DFT results

With r2SCAN+rVV10, we obtain for Ba$_2$MgTe$_3$ (#62) a K$_0$ of 33 GPa. Calculations on BaGeC (#166) with DFT-r2SCAN yield an E$_{form}$ of -0.32 eV per atom.